Computed values

When hexane adsorbed on bare Cu(111) (coverage 0.67 per nm², intact) is calculated with r2SCAN+rVV10, the shortest nonbonded distance from adsorbate H to surface Cu is 2.41 Å and the largest change in C-H bond length on adsorption is 0.010 Å.